Calculated properties

With PBEsol, we obtain for orthorhombic Ga₂In₂P₃As in Pmm2 (-1% uniaxial strain along [100]) a CBM effective mass of 0.06 m0.

With PBEsol, we obtain for orthorhombic Mo₂Ti in Fmmm a near-Fermi-level density of states (DOS, window half-width ≈ 0.2 eV) of 1.035 states/eV per atom and an avg. Fermi velocity v_F of 4.672 10⁵ m/s.

With PBE+D3, we obtain for wurtzite GaN in P63mc (+3% biaxial strain in the (11-20) plane) a frequency of the lowest Γ-point optical mode (negative values denote imaginary frequencies) of 130.1 1/cm.

Calculations on tetragonal MnIr in P4/mmm (+2.4% biaxial strain in the (001) plane, other dimensions held) with SCAN yield a near-Fermi-level density of states (DOS, window half-width ≈ 0.4 eV) of 1.067 states/eV per atom, a largest single-site spin moment (m_max) of 3.225 μB, an E_strained − E_unstrained of 21.04 meV per atom and an average in-plane stress (tensile positive) of 10.53 GPa.

With PBE, we obtain for trigonal MoTiN₂ in P3̄m1 (on the lattice of ZrMoN2) (remark: doubtful) a near-Fermi-level density of states (DOS, window half-width ≈ 0.2 eV) of 0.338 states/eV per atom.

Calculations on NiBr2 in R-3m with LDA yield a largest single-site spin moment (m_max) of 1.254 μB. Measurements on it find an ordered moment of 2 μB (CdCl2 type, for Ni).

Calculations on GeSiO4 in I-4 with PBE0@PBE yield a calculated band-gap energy of 7.31 eV.

With r2SCAN, we obtain for monoclinic ordered PbS₀.₃₇₅Se₀.₆₂₅ in Pm a formation energy per atom of -0.67 eV atom⁻¹.

With r2SCAN, we obtain for orthorhombic ordered Hf₀.₂₅Zr₀.₇₅N in Cmmm (+2.25% shear strain between [100] and [001]) a calculated band-gap energy of 0.00 eV.

Calculations on La2Pt3Pd3 in P-4m2 (+2% biaxial strain in the (100) plane) with PBEsol (remark: doubtful) yield a near-Fermi-level density of states (DOS, window half-width ≈ 0.2 eV) of 0.525 states/eV per atom.

With SevenNet-0 (machine-learned potential), we obtain for rhombohedral Cd₂GeSiO₆ in R3 a G_VRH of 46.88 GPa, an E_Hill of 127.5 GPa, a C11 of 286.2 GPa, a C12 of 136.9 GPa, a C13 of 85.42 GPa and a C33 of 210.5 GPa.

With LDA, we obtain for SiC in Cm (+1.6% uniaxial strain along [010], other dimensions held) a calculated band-gap energy of 0.00 eV. In the lab, unstrained SiC (2H, P63mc) shows a band gap of 3.33 eV (indirect).

With MACE-MPA-0 (machine-learned potential), we obtain for orthorhombic Sn₂CuPd₅ in Pmm2 a formation energy per atom of -0.45 eV atom⁻¹.

Calculations on monoclinic WNbS₃Se in C2/m (-0.75% biaxial strain in the (100) plane) with PBE+D3(BJ) yield a longest Se–neighbour distance in the first coordination sphere of 2.568 angstrom and a lattice strain perpendicular to the (100) planes of 0.209 %.

Calculations on orthorhombic Sn₂Cu₃Ag₃ in Amm2 with PET-OMat-S (machine-learned potential) yield an incompressibility of 85 GPa.

With LDA, we obtain for hexagonal close-packed Cu a mass per unit volume of 9.596 g cm⁻³, a nearest-neighbor distance averaged over all atoms of 2.496 angstrom, a lattice parameter a of 2.496 angstrom, a lattice constant c of 4.075 angstrom and a closest interatomic contact involving copper of 2.496 angstrom. When Cu (fcc, Fm-3m) is measured, the density is 8.94 g/cm³.